Computed values

Crystal	Symmetry	System	Theory	Remark	Result	experiment
ZrO<sub>2</sub>:(Al,W) in the polar Pca2₁ phase, on 6.25% and 3.12% of cation sites respectively	-	stress-free, one quasi-random Zr29Al2WO64 cell	HSE06	not checked against measurements	a-axis lattice constant 5.309 Å; lattice constant b 5.025 Å; cell length c 5.068 Å	-
wurtzite Zn0.67Mg0.33O with Hf on 4.17% of the cation sites and compensating vacancies on 4.17% of the cation sites	-	stress-free, one quasi-random Zn28Mg16Hf2O48 cell	r2SCAN	not checked against measurements	a-axis lattice constant 3.297 Å; cell length c 5.020 Å	-
layered hexagonal GaN alloyed with La (33.3% of the cation sublattice), flat layers imposed	-	clamped to the wurtzite phase's (0001) plane at +1% biaxial strain, one quasi-random Ga32La16N48 cell	r2SCAN+rVV10	not checked against measurements	a-axis lattice constant 3.466 Å; cell length c 5.830 Å	-
Pca2₁ Hf<sub>0.5</sub>Zr<sub>0.5</sub>O<sub>2</sub> with 6.25% Gd on cation sites, compensated by vacancies on 1.56% of O sites	-	(001) film at -2% biaxial strain, one quasi-random Hf15Zr15Gd2O63 cell	r2SCAN	not checked against measurements	a-axis lattice constant 5.178 Å; lattice constant b 4.969 Å; cell length c 5.178 Å	-
Si-substituted wurtzite Al<sub>0.67</sub>Sc<sub>0.33</sub>N (cation-site fraction 6.25%) with compensating cation vacancies (cation-site fraction 2.08%)	-	stress-free, one quasi-random Al28Sc16Si3N48 cell	PBEsol	not checked against measurements	a-axis lattice constant 3.252 Å; cell length c 5.003 Å	-
wurtzite Al0.75Sc0.25N with Zn on 4.17% of the cation sites and O on 4.17% of the anion sites	-	stress-free, one quasi-random Al34Sc12Zn2N46O2 cell	r2SCAN	not checked against measurements	a-axis lattice constant 3.224 Å; cell length c 5.031 Å	-
wurtzite GaN co-doped with Mg (12.5% of cation sites) and Ti (12.5% of cation sites)	-	stress-free, one quasi-random Ga36Mg6Ti6N48 cell	r2SCAN	not checked against measurements	a-axis lattice constant 3.225 Å; cell length c 5.183 Å	-
perovskite-type SrTiO<sub>3</sub> in which barium replaces 1 of the strontium atoms in 4 formula units	-	(001) film at +3% biaxial strain, space group Pm, pseudocubic axes a ≤ b	LDA	not checked against measurements; for one orientation of the dopants	a-axis lattice constant 3.996 Å; lattice parameter b 3.996 Å; unit-cell dimension c 3.797 Å; V per formula unit 60.62 Å³; mean octahedron–anion–octahedron bond angle 169.5 °	-
coherent periodic TiO<sub>2</sub>/ZrO<sub>2</sub> multilayer in the anatase structure with (100)-oriented layers	-	2 and 1 cation planes in turn, stress-free, space group C2/m, the ideal anatase cell's axes	PBEsol	not checked against measurements	a-axis lattice constant 3.845 Å; lattice parameter b 3.851 Å; unit-cell dimension c 9.945 Å; V per formula unit 36.82 Å³; largest departure of a unit-cell angle from 90° 0.7 °	-
o-HfO<sub>2</sub>:Si (Pca2₁, 6.25% of cations) with the dopants filling successive neighbouring cation planes stacked along [010]	-	stress-free, Hf30Si2O64 cell	LDA	not checked against measurements	a-axis lattice constant 5.195 Å; lattice constant b 4.955 Å; cell length c 4.982 Å	-
SrAg<sub>2</sub>Ge<sub>2</sub>	I4/mmm	-	r2SCAN	-	cell parameter a 4.4572 Å; cell length c 10.8174 Å	a = 4.45, c = 10.85 Å (ThCr2Si2 type)
rutile TiO<sub>2</sub> supercell (8 formula units) with 2 Ga and 2 Ta substituting for Ti atoms	-	lowest arrangement found, stress-free, space group Cm, the ideal rutile cell's axes a ≤ b	PBEsol	not checked against measurements	a-axis lattice constant 4.631 Å; lattice parameter b 4.631 Å; unit-cell dimension c 2.979 Å; V per formula unit 31.95 Å³; largest departure of a unit-cell angle from 90° 0.4 °	-